Simulation summary

We ran r²SCAN on TiAu4 [I4/m] and found that its shear modulus of elasticity is 44 GPa and its elastic modulus is 120 GPa.